Simulation summary

## tantala (Ta₂O₅) (C2/m)
r2SCAN results
mean Bader basin volume (Ta): 10.9 Å³
mean Bader basin volume (O): 19.0 Å³

## AuIn₄S₃ (Pmmn)
r2SCAN+rVV10 results
mean Bader basin volume (Au): 31.4 Å³
mean Bader basin volume (In): 20.7 Å³
mean Bader basin volume (S): 26.5 Å³

## Br₈CsFe₂Tl (P1̄)
r2SCAN+U+rVV10 results
net moment: 0.0 μB per atom

## AuCo₂Nb₂ (P4/mbm)
r2SCAN results
reflectance (450 nm): 57 %
reflectance (550 nm): 55 %
reflectance (633 nm): 53 %
reflectance (650 nm): 53 %

## LaRhSi (P2₁3)
r2SCAN results
electrons per atom (filled shells, La 5d): 2.0
band centre from the Fermi level (filled shells, La 5d): -2.24 eV
electrons per atom (filled shells, La 4f): 0.2
band centre from the Fermi level (filled shells, La 4f): -1.62 eV
electrons per atom (filled shells, Rh 4d): 8.4
band centre from the Fermi level (filled shells, Rh 4d): -2.79 eV

## C8H8Ag2N6O11Zn (P-1)
r2SCAN+rVV10 results
energy of formation: -0.7 eV per atom

## HfMn₉Ta₂ (R3̄m)
r2SCAN results
sizes of spin moments (with spin-orbit coupling, Ta): 0.18 μB

## Ca2Pd6As (R-3m)
r2SCAN results
volume: 18 Å³ per atom

## In₄Pd₄Y₃ (Immm)
r2SCAN results
nearest neighbours (Pd–In): 2.70 Å
nearest neighbours (Y–Pd): 3.04 Å

## BiCl₃O₃Sr₃ (Pnma)
r2SCAN results
nearest neighbours (Bi–O): 2.07 Å
nearest neighbours (Sr–O): 2.42 Å
nearest neighbours (Sr–Cl): 2.91 Å

## Gd₂O₆W (P2/c)
r2SCAN results
mean electron mass: 5.60 electron masses

## Al₃HfIr₂NiSc₂ (Amm2)
r2SCAN results
states at the Fermi level: 0.60 per eV per atom